Simulation summary

[r2SCAN-D4//ωB97X-D3(BJ)] gas-phase Zr(N(CH3)2)4 + CH3 -> Zr(CH3NCH2)(N(CH3)2)3 + CH4 (remark: the same calculation in ωB97M-V missed its lab check on activation energies): enthalpy of the doublet transition state relative to the separated reactants at 298 K = 13.8 kJ/mol
[ωB97M-V/C-PCM//B3LYP-D4] aqueous-phase scission of the germanium–oxygen bond in Ge(OGeH3)2(OH)-OGeH3 (a molecular model for GeO2) by the HF2⁻ ion, 3 further explicit waters, etchant at 1 mol/L, associative path (remark: this method missed its lab check; the vibrations don't confirm a saddle): G(TS2) − G(separated reactants) for H transfer at 25 °C = 11.6 kJ/mol
[r2SCAN + T-matrix and Boltzmann transport] sapphire (Al2O3), substitutional zirconium impurity at the aluminum site (ZrAl), neutral, 1 unpaired electron, 1e20 defects/cm³, averaged over directions (remark: this method missed its lab check; leaves out scattering by the defect's spin or reorientation): lattice thermal conductivity at 300 K with a boundary scattering length of 20 nm = 10.6 W/mK, lattice thermal conductivity at 300 K with a boundary scattering length of 100 nm = 15.8 W/mK, lattice thermal conductivity at 300 K with a boundary scattering length of 1000 nm = 22.4 W/mK
[DD-RSH-CAM] tetragonal GeSi3 (space group P-4m2, No. 115), substitutional magnesium impurity at the silicon site (MgSi), an ordered alloy, on the 2g site with 2 Si + 2 Ge neighbours at a mean 2.38 Å (remark: a charge may not be stable; this method missed its lab check): (1−/2−) thermodynamic transition level above the valence band edge = 0.68 eV, (1−/2−) thermodynamic transition level below the conduction band edge = 0.19 eV
[ωB97M-V/SMD//B3LYP-D4] intermediate of water-mediated Ge-O bond cleavage in GeH2(SiH3)-OH (SiGe cluster model) in aqueous solution, 3 further explicit waters, in pure water, associative path; at this point: adduct: Wiberg bond order between the central Ge and the leaving O = 0.34, q_IAO(central Ge) = 0.60 e, IAO atomic charge on the departing O atom = -0.72 e
[r2SCAN-D4//ωB97X-D3(BJ)] gas-phase protolysis Rh(hfac)(CO)2 + (CH3)2NNH2 → Rh(CH3N(CH3)NH)(CO)2 + Hhfac, Hhfac: hexafluoroacetylacetone (enol), hfac: hexafluoroacetylacetonate (remark: the same calculation in ωB97M-V missed its lab check on activation energies; a lower saddle may exist; one step's saddle wasn't found in DFT): H(TS) − ΣH(isolated starting reactants) at 298 K for step 1 of 2 on the singlet path = 35.4 kJ/mol
[DFT-r2SCAN] WC (space group P-6m2), P trapped at a vacancy of C, P next to 6 W and 8 C, including the vacancy's formation, P taken from P2 gas, removed C referred to the pure element (remark: not checked against measurements): dissolution energy neglecting zero-point vibrations = 0.17 eV, solution energy E_sol including zero-point energy = 0.24 eV
[HSE06 on r2SCAN geometries] amorphous Ga-Zn oxide (Ga:Zn = 1:5), Zn atom (with a share of the trapped electrons; neighbours O at 1.92, 1.94 and 2.01 Å; nearest metal Zn at 2.47 Å; 4.43 Å from the defect) at interstitial H (charge -1; as a hydroxyl; nearest metals Ga at 2.2 Å, Ga at 2.5 Å, Zn at 2.6 Å, Zn at 2.6 Å and Zn at 2.9 Å) (remark: such values missed their lab check; a learned potential made the glass; it may ionize in a larger cell; metals trap two of the electrons, and in HSE06 such forms are almost never as stable as charge +1): ⁶⁷Zn NQCC (C_Q) = -23.3 MHz, quadrupole asymmetry parameter η = 0.76
[DFT-r2SCAN] cubic MgZn3Se4 (space group P-43m, No. 215), substitutional cadmium impurity at the zinc site (CdZn), an ordered alloy: Bader charge of the Cd atom in charge state 0 = 0.80 e
[r2SCAN+rVV10//rev-vdW-DF2] atomic H adsorbed on Ru(10-15) precovered with 1.8 dmpd per nm², 1.69 nm² cell, dmpd: 2,4-dimethylpentadienyl (remark: the same calculation in rev-vdW-DF2 missed its lab check on clean surfaces): E_form (ref. H2(g)) = -0.78 eV
[DFT-HSE06] monoclinic ZrO2 (space group P21/c, No. 14), substitutional nitrogen impurity at the oxygen site (NO), on the O site with 3 Zr neighbours at a mean 2.09 Å, net spin 0 μB at charge +3 and 1 μB at charge +2, in a metastable form at charge +3 (remark: one charge is never the lowest (negative U); a lower electronic state was found; such values missed their lab check): emission bandwidth at 0 K for electron capture by a center of charge +3 = 0.63 eV
[DFT-HSE06] 4H-SiC (space group P63mc), Ir on Si's site, 4H polytype, charge 0, spin 1/2, on the hexagonal site of Si, about Cs symmetry: total spin population on the C atoms = 0.40 electrons, total spin population on the Ir atoms = 0.40 electrons, total spin population on the Si atoms = 0.21 electrons